Simulation summary

crystal  system  theory  remark  spin moment of the ferromagnetic slab after coating minus that before [μB per molecule]
clean Ni(111) single-crystal surface  ordered monolayer of the amine C12H27N (R-NH2 → RNH2*, R = dodecyl), surface density 5.5 molecules per nm², 2 in each cell  optB88-vdW on rev-vdW-DF2 geometries  not checked against measurements; uncertain by about 0.2 μB  -0.2